optB88-vdW//rev-vdW-DF2 gives the reaction Rh(MeCp)(chd)* + O* → Rh(chd)* + cyclo[C(CH3)(O)CHCHCHCH]* on Rh(211) (chd: 1,3-cyclohexadiene) (remark: this method puts whole depositions too far uphill) a ΔE_rxn (species adsorbed separately) of -1.12 eV.
rev-vdW-DF2 gives the fragmentation of adsorbed Nb(CH₃)₃Cl into Nb(CH₃)₂Cl and CH₃ adspecies on Si-terminated NbSi₂(101̄2) (remark: this method missed its lab check; the path may rise further; the barrier may be too low, as DFT didn't follow the whole path; only an estimate, as no saddle converged) an ETS − EIS, with the adsorbed reactant as initial state of 0.05 eV.
optB88-vdW//rev-vdW-DF2 predicts that CH₃CHCH adsorbed on the (110) facet of Al₃Ta with Al as the terminating layer (remark: the same calculation in rev-vdW-DF2 missed its lab check) has a ΔE_form (ref. CH₄(g) and H₂(g)) of 2.53 eV.
DFT-r2SCAN predicts that Sb on Al's site in α-Al2O3 [R-3c] (charge +2) has an off-centre shift of antimony relative to the lattice site of 0.00 Å.
HISS predicts that O interstitial in amorphous In-Ga-O (In:Ga = 1:2) (site where the 0 charge state forms a peroxide anion, each O coordinated to two Ga, at 1.88 and 2.12 Å for one O and 2.00 and 2.01 Å for the other) (remark: a learned potential made the glass; not checked against measurements, and a related check on crystals missed; one site in one model; includes a lasting rearrangement of the glass) has an Ec − ε(-2/0) of 1.94 eV and an ε(-2/0) − Ev of 2.07 eV.
HSE06 on r2SCAN geometries predicts that an O atom (bonded to 2 In and 2 Zn; 3.17 Å from the defect) at an O vacancy holding one H (charge -1; as H on metal; the missing O was bonded to 1 In and 3 Zn; nearest metals Zn at 1.5 Å, Zn at 2.0 Å, Zn at 2.1 Å, In at 2.1 Å and In at 3.5 Å) in amorphous ternary oxide containing indium and zinc in a mole ratio of 1 to 3 (remark: such values missed their lab check; a learned potential made the glass; it may ionize in a larger cell; metals trap two of the electrons, and in HSE06 such forms are almost never as stable as charge +1; the sign means little, as η is near 1) has a C_Q(¹⁷O) of 2.29 MHz.
HSE06 ΔSCF on r2SCAN geometries predicts that an O atom (neighbours Zn at 1.92 Å (which has 4 O), Zn at 2.00 Å (4 O), Zn at 2.01 Å (4 O), Zn at 2.05 Å (4 O); 2.42 Å from the defect) at an O vacancy (charge +2; the missing O was bonded to 1 Ga and 3 Zn; nearest metals Zn at 2.2 Å, Zn at 2.4 Å, Ga at 2.4 Å, Zn at 2.6 Å and Ga at 3.1 Å) in amorphous In-Ga-Zn oxide (In:Ga:Zn = 1:1:4) (remark: not checked against measurements; a learned potential made the glass; without the cell's charged background, about 0.2 eV higher per unit of positive charge) has an O 1s core-level shift (CLS) from the mean O binding energy in the pristine film of 0.53 eV.
transition-state theory on ωB97M-V//r2SCAN+rVV10 predicts that the reaction N-H* + HfCpCl3 → N-Hf(C5H5)Cl2* + HCl (HfCpCl3 = trichloro(cyclopentadienyl)hafnium) on AlN(0001) with 0.75 ML NH₂ + 0.25 ML NH₃ on the surface Al atoms (lateral cell area 1.00 nm², under 10 Pa of gas) (remark: r2SCAN+rVV10 missed its lab check on sticking probabilities; the polar slab has an unscreened field) has an Arrhenius activation energy for reaction from the adsorbed state (250 °C) of 1.08 eV, a log10 of the first-order rate constant for reaction of the adsorbed species, in s⁻¹, at 250 °C of 0.2 and a log10 of the reaction probability per impingement at T = 250 °C of -11.1.